Calculated properties

Within ωB97M-V//ωB97X-D3(BJ), the gas-phase dissociation Ta(NEtMe)3⁺ → Ta(NEtMe)2 + NEtMe⁺ (rearranged) (remark: not checked against measurements) is found to have a dissociation energy at 0 K of 3.98 eV.
Within ωB97M-V//ωB97X-D3(BJ), O atom loss from gas-phase SOBr⁻ to give SBr⁻ (remark: not checked against measurements; a ground state's spin is unsure) is found to have a dissociation energy at 0 K of 4.15 eV.
the gas-phase dissociation GaBr3(OMe2)⁺ → GaBr2(OMe2)⁺ + Br was studied in ωB97M-V//ωB97X-D3(BJ) (remark: not checked against measurements), where its dissociation energy at 0 K equals 0.73 eV.
the gas-phase dissociation GaMe2(vinyl)⁻ → GaMe(vinyl)⁻ + CH3 was studied in ωB97M-V//ωB97X-D3(BJ) (remark: not checked against measurements; the ion is at best metastable), where its dissociation energy at 0 K equals 2.05 eV.